Calculations on a vacuum-separated ZrO2 (001) slab containing 6 cation layers and constructed from the monoclinic structure (space group P21/c) (2×1 cell, bare, 2 Nd on Zr sites and 1 O vacancy per 54 Å² cell, dopants in the outermost cation layer) with one-shot HSE06 on r2SCAN+rVV10 orbitals and geometries (remark: not checked against measurements; includes a lasting rearrangement of the host) yield a solution energy (taking up hexagonal Nd2O3 and giving off monoclinic ZrO2) of -0.348 eV per Nd.